Simulation summary

Compound; Space group; System; Functional; Remark; Result
SiHCl* → SiH* + Cl* on the Mo/Si-terminated (110) surface of tetragonal MoSi2; -; -; r2SCAN+rVV10//rev-vdW-DF2; the same calculation in rev-vdW-DF2 missed its lab check; intrinsic activation energy of the surface step, from the adsorbed reactant 0.14 eV
SiBrI2* → SiBrI* + I* on the Si-terminated tetragonal WSi2(112) surface; -; -; optB88-vdW//rev-vdW-DF2; the same calculation in rev-vdW-DF2 missed its lab check; intrinsic activation energy of the surface step, from the adsorbed reactant 0.01 eV
reaction CH3C(O)OOH + Si(GeH3)3(OSiH3) → CH3COOH + Si(GeH3)2(OGeH3)(OSiH3) in aqueous solution; -; undissociated species, c = 1 mol/L, pure H2O as implicit solvent only; ωB97M-V/SMD//B3LYP-D4; checked against only a few measurements; "Gibbs free energy change for the reaction at 25 °C -450.1 kJ/mol; ΔE_rxn (electronic) -455.6 kJ/mol"
wurtzite AlN; P63mc; O on N's site next to interstitial H, charge +1, spin 1/2, about Cs symmetry, nucleus: N with 4 Al at 1.89 to 1.91 Å and 1 H at 2.08 Å, 2.08 Å from the atom with the most spin, mean of 2 alike; HSE; this charge is never the stable one; "¹⁴N A-tensor eigenvalue of smallest magnitude 10.8 MHz; ¹⁴N A-tensor eigenvalue of intermediate magnitude 10.9 MHz; largest-magnitude principal component of the nitrogen-14 hyperfine interaction 24.7 MHz; core spin-polarisation contribution to the ¹⁴N Fermi contact term -4.24 MHz"
bond scission in adsorbed CH3NH2 yielding CH2NH2* + H* on the Ni/Si termination of NiSi(010) (Miller indices for b < a < c); -; -; r2SCAN+rVV10//rev-vdW-DF2; not checked against measurements; ΔE_rxn (species adsorbed separately) -0.59 eV
Si(100)-(2×1) with the dangling bond of each dimer atom saturated by H; -; band of the antisymmetric B-Cl stretch of Cl bonded to B (one mode per cell) at the reacting site after the step Si-H* + BCl3 → Si-BCl2* + HCl, supercell cross-section 1.2 nm²; GGA-PBEsol; "not checked against measurements; the product may have lower forms"; out-of-plane IR intensity per cell 9.8 km/mol
clean Ru(0001) surface versus an a-HfO2 surface with 6.7 OH groups per nm²; -; "initial uptake of (cyclopentadienyl)tris(dimethylamido)hafnium after the inhibitor 3-hexyne (100 Pa; a full layer wherever it stays), P_prec = 10 Pa"; transition-state theory on optB88-vdW//r2SCAN+rVV10 (no better than guessing on published processes); "r2SCAN+rVV10 missed its lab check on sticking probabilities; first steps on ideal surfaces, not a film's selectivity; one patch of a glass that a learned potential made; this approach missed its lab check on selectivity; uptake on Ru(0001) is rough"; "log10 of the ratio of the uptake rate on Ru(0001) to that on HfO2 at 150 °C -21.7; log10 of the ratio of the uptake rate on Ru(0001) to that on HfO2 at 250 °C -19.6; log10 of the ratio of the uptake rate on Ru(0001) to that on HfO2 at 350 °C -18.2"
thermal ALD of Al3Ta on Al-terminated Al3Ta(110) from Ta(CH3)3Cl2, then AlH(CH3)2; -; doses: 10 Pa for 2 s then 100 Pa for 10 s, with 5 s purges; a mean-field microkinetic model on optB88-vdW//rev-vdW-DF2 (worse than guessing on published processes); "this model missed its lab check; growth from the precursor alone may be false; the model has no sink for the precursor's carbon, so any that stays limits growth; no sign that the precursor is stable; saturation is unsure, as dense layers rebuild the surface; a dose's limit may be the assumed depth at some temperatures"; maximum ALD window temperature in a 50–400 °C scan 225 °C